Task: estimate the DD-PBE0 on HSE06 geometries result for the Hf-vacancy pair (HfAl–VAl) in theta-aluminium oxide (charge 0, spin 1, on the Al site with 4 O at a mean 1.77 Å and the Al site with 4 O at a mean 1.77 Å, about Cs symmetry, nucleus: Al with 4 O at 1.75 to 1.79 Å, 3.17 Å from the atom with the most spin, mean of 2 alike) (remark: the ground state is unsure; the isotropic part lacks core polarization).
Answer: ²⁷Al Fermi contact coupling A_iso -1.56 MHz and b(²⁷Al) = (A∥ − A_iso)/2 0.25 MHz